Calculations on an O atom (bonded to C) of intact adsorbed RuCpEt(CO)2 on (-111)-oriented monoclinic HfO2 after surface hydroxylation (2.3 × 10¹⁴ terminal and 2.3 × 10¹⁴ bridging OH groups/cm²) (surface coverage 0.76 nm⁻²) with PBEsol ΔSCF on r2SCAN+rVV10 geometries (remark: its lab check passed, but had no case like this) yield a binding energy E_b of the oxygen 1s level with respect to the vacuum level of the surface without adsorbates (calibrated to one measured line) of 538.76 eV and an O 1s CLS relative to the substrate component of 3.41 eV.